Simulation summary

Calculations on a C atom (in C6H19N2Si, which has no bond to the surface; bonded to 3 H and N; C-N 1.46 Å) of reacted SiMe2(NMe2)2 (turned into C6H19N2Si (with H from the slab, with no bond to the surface)) on 1 ML H(fcc)/Ru(0001) (adsorbed at a surface density of 0.99 × 10¹⁴ per cm²) with r2SCAN+rVV10 (remark: other products may be lower) yield a shortest C–H bond length of 1.09 Å, a d_max(C–H) of 1.10 Å and a height above the topmost non-hydrogen atom of the adsorbate-free surface of 3.7 Å.

Calculations on a C atom (bonded to 3 H and C; C-C 1.54 Å) of intact adsorbed GaEt3 on bare amorphous InGaZnO4 (coverage 0.86 per nm²) with r2SCAN+rVV10 (remark: one small patch, and a learned potential made the glass; partly dissociated, with a bond stretched by over 18%; at best metastable, as a reacted form is lower) yield a shortest C–H bond length of 1.09 Å, a d_max(C–H) of 1.11 Å and a height above the topmost non-hydrogen atom of the adsorbate-free surface of 0.7 Å.